formula	symmetry	case	measured	method	remark	result
ordered WSi$_{0.5}$Ge$_{0.5}$	C2/m, #12	-	-	optB88-vdW	-	electronic DOS in a window of about ±0.2 eV centered on the Fermi energy 0.684 states/eV per atom; ⟨v$_{F}$⟩ 6.458 10⁵ m/s
NaMgNdHg	F$\bar{4}$3m, #216	uniaxial strain ∥ [001]: +2%, transverse dimensions constant	-	DFT-PBEsol	not the ground state	electronic DOS in a window of about ±0.2 eV centered on the Fermi energy 2.364 states/eV per atom; ⟨v$_{F}$⟩ 1.251 10⁵ m/s; spin polarization P close to the Fermi level 58.00 %; largest local spin magnetic moment μ$_{spin}$ 3.298 μB; strain energy per atom 0.902 meV atom⁻¹; uniaxial stress (+ tensile, − compressive) 0.726 GPa
PtGe (platinum monogermanide)	P2$_{1}$3, #198	lattice fixed to that of CoGe	-	DFT (LDA)	-	electronic DOS in a window of about ±0.2 eV centered on the Fermi energy 0.382 states/eV per atom
orthorhombic nickel monogermanide	-	-	-	DFT-PBE	-	electronic DOS in a window of about ±0.2 eV centered on the Fermi energy 0.326 states/eV per atom
VGeSn	Fdd2	-	-	PW91	-	electronic DOS in a window of about ±0.2 eV centered on the Fermi energy 0.626 states/eV per atom; spin polarization P close to the Fermi level 31.20 %; largest local spin magnetic moment μ$_{spin}$ 0.661 μB
NaZn$_{2}$Ge$_{2}$	I4/mmm, #139	-	-	WC	-	electronic DOS in a window of about ±0.2 eV centered on the Fermi energy 0.195 states/eV per atom
Hf$_{2}$TiVN$_{4}$	P4mm, #99	2 GPa	-	DFT-PBEsol	-	electronic DOS in a window of about ±0.2 eV centered on the Fermi energy 0.489 states/eV per atom
TiRu$_{3}$Al$_{6}$	Amm2, #38	5 GPa	-	DFT-PBE	-	electronic DOS in a window of about ±0.2 eV centered on the Fermi energy 0.405 states/eV per atom
WMoSb2	P-6m2	-	-	AM05	-	electronic DOS in a window of about ±0.2 eV centered on the Fermi energy 0.529 states/eV per atom; ⟨v$_{F}$⟩ 4.893 10⁵ m/s
half-Heusler LuPtBi	F-43m	-	-	DFT-PBE	-	electronic DOS in a window of about ±0.2 eV centered on the Fermi energy 0.083 states/eV per atom; shear modulus (VRH average) 40.22 GPa; E$_{VRH}$ 105.3 GPa; C11 143.5 GPa; C12 66.06 GPa; C44 41.25 GPa
VZn$_{2}$Al	P4/mmm, #123	-3% isotropic strain within the (100) plane	-	DFT-PBE	-	electronic DOS in a window of about ±0.2 eV centered on the Fermi energy 0.343 states/eV per atom; ⟨v$_{F}$⟩ 4.337 10⁵ m/s; strain energy per atom 21.63 meV atom⁻¹; average in-plane stress (tensile positive) -8.391 GPa
NiAs-type titanium(II) sulfide	-	+0.5% [0001] uniaxial strain	-	DFT-PBE	-	electronic DOS in a window of about ±0.2 eV centered on the Fermi energy 0.597 states/eV per atom; ⟨v$_{F}$⟩ 2.671 10⁵ m/s; strain energy per atom 0.204 meV atom⁻¹; uniaxial stress (+ tensile, − compressive) 1.158 GPa
InGaNSb	P3m1, #156	+1% equibiaxial strain in (0001), other strain components zero	-	DFT-PBEsol	-	electronic DOS in a window of about ±0.2 eV centered on the Fermi energy 0.212 states/eV per atom; strain energy per atom 1.961 meV atom⁻¹; average in-plane stress (tensile positive) 1.547 GPa
CuAgO	F$\bar{4}$3m, #216	-	-	AM05	doubtful	electronic DOS in a window of about ±0.2 eV centered on the Fermi energy 0.817 states/eV per atom
BaTi3O6	P4/mmm	-	-	DFT-PBEsol	-	electronic DOS in a window of about ±0.2 eV centered on the Fermi energy 0.427 states/eV per atom; spin polarization P close to the Fermi level 60.59 %; largest local spin magnetic moment μ$_{spin}$ 1.455 μB
Pt (platinum)	Fm$\bar{3}$m, #225	-	shear modulus = 60.9 GPa (fcc), Young's modulus = 167 GPa (293 K), C11 = 347 GPa (fcc), C12 = 250.7 GPa (single crystal, 300 K)	DFT (r2SCAN)	-	electronic DOS in a window of about ±0.2 eV centered on the Fermi energy 1.758 states/eV per atom; ⟨v$_{F}$⟩ 4.300 10⁵ m/s; shear modulus (VRH average) 54.91 GPa; E$_{VRH}$ 154.4 GPa; C11 334.3 GPa; C12 244.3 GPa